Calculated properties

Q: What does r²SCAN give for tungsten impurity atoms dissolved in cubic RuAl (Pm-3m) (Δμ_i ≤ 0 and vacancy E_f ≥ 0 as the only bounds on the rich limits, no limits from other compounds) (remark: this method missed its lab check; this route is in doubt)?
A: The equilibrium activation energy of diffusion by Ru vacancies, from its most stable site (Ru-rich) is 6.11 eV, the equilibrium activation energy of diffusion by Al vacancies, from its most stable site (Ru-rich) is 7.15 eV, the equilibrium activation energy of diffusion by Ru vacancies, from its most stable site (Al-rich) is 2.13 eV and the equilibrium activation energy of diffusion by Al vacancies, from its most stable site (Al-rich) is 8.85 eV.